{"compound": "BiAgSr2O6", "space_group": "#14", "system": "at 300 kelvin", "method": "r2SCAN meta-GGA", "cubic-to-harmonic force ratio in percent at classical thermal displacements": 18, "percent of heat-carrying phonon scattering due to four-phonon processes": 6, "tunnelling contribution as a percentage of thermal conductivity": 8}
{"compound": "BaAl2O4", "space_group": "P6322", "system": "O 1s core level, reference: IrO2, in space group 136", "method": "r2SCAN meta-GGA", "binding energy EB (E_VBM = 0) [eV]": 528.33, "core-level shift [eV]": -1.67, "initial-state component of the XPS chemical shift [eV]": -4.25, "final-state contribution to the core-level shift [eV]": 2.59}
{"compound": "orthorhombic-I ZrO2", "system": "at 600 kelvin", "method": "r2SCAN meta-GGA", "heat-carrier mean free path (median) [nm]": 9.7, "median vg (heat carriers) [km/s]": 3.6, "median lifetime of heat-carrying phonons [ps]": 2.7}
{"compound": "Ga4GeS7", "space_group": "Pc", "method": "r2SCAN meta-GGA", "remark": "signs depend on the cell's orientation", "bare electronic contribution to r33 [pm/V]": -0.87, "bare electronic contribution to r51 [pm/V]": 0.68, "bare electronic contribution to r42 [pm/V]": 0.57, "bare electronic contribution to r13 [pm/V]": 0.70, "bare electronic contribution to r31 [pm/V]": -0.06, "bare electronic contribution to r23 [pm/V]": 0.64}
{"compound": "InGeSe", "space_group": "#166", "system": "at 600 kelvin", "method": "r2SCAN+rVV10", "median vg of heat-carrying phonons along the direction of lowest κ [km/s]": 0.89, "median lifetime of phonons carrying heat along the worst-conducting direction [ps]": 47}
{"compound": "NaCs2AsO4", "space_group": "#11", "system": "p-type carriers", "method": "r2SCAN+SOC", "remark": "The holes are so heavy that they may hop rather than move in bands, which the calculation assumes", "Seebeck coefficient at room temperature and a carrier concentration of 1e+18 cm⁻³ [uV/K]": 765, "Seebeck coefficient at room temperature and a carrier concentration of 1e+19 cm⁻³ [uV/K]": 567, "Seebeck coefficient at room temperature and a carrier concentration of 1e+20 cm⁻³ [uV/K]": 370, "Seebeck coefficient at room temperature and a carrier concentration of 1e+21 cm⁻³ [uV/K]": 185}
{"compound": "Ba6TeS4", "space_group": "#63", "system": "at 300 kelvin", "method": "r2SCAN+rVV10", "remark": "metallic, and in good metals electrons carry most of the heat; the lattice part leaves out scattering by electrons, so may be too high", "phonon thermal conductivity along the a axis [W/mK]": 3.3, "lattice thermal conductivity along [010] [W/mK]": 1.5, "lattice thermal conductivity κl in the c direction [W/mK]": 1.2}
{"compound": "Ga2Mg2Se2S3", "space_group": "#164", "system": "at 300 kelvin", "method": "r2SCAN+rVV10", "upper cut-off frequency enclosing 50% of the integrated spectral thermal conductivity κ(ω) for 100 nm grains [cm-1]": 77, "upper cut-off frequency enclosing 90% of the integrated spectral thermal conductivity κ(ω) for 100 nm grains [cm-1]": 152}
{"compound": "spinel Sc2ZnO4", "method": "r2SCAN meta-GGA", "Raman shift of the strongest line [cm-1]": 387, "area % of the strongest Raman peak": 75, "Raman efficiency (strongest line) [×10⁻⁹ per cm per sr]": 140, "total Raman scattering efficiency S [×10⁻⁹ per cm per sr]": 190, "Tr(ε∞)/3": 4.15}
{"compound": "PtAgAsS2", "space_group": "#36", "method": "r2SCAN meta-GGA", "static εr": 19.2}
{"compound": "Bi2Ge2Se5", "space_group": "#164", "method": "r2SCAN+rVV10", "remark": "has imaginary modes; without LO-TO splitting", "highest optical phonon frequency at Γ [cm-1]": 189}
{"compound": "wurtz-stannite ZnCu2SiS4", "system": "n-type carriers", "method": "r2SCAN+SOC", "highest power factor normalised by the relaxation time at room temperature [×10¹⁰ W/(m K² s)]": 12, "highest power factor normalised by the relaxation time at 600 K [×10¹⁰ W/(m K² s)]": 34, "highest power factor normalised by the relaxation time at 900 K [×10¹⁰ W/(m K² s)]": 58}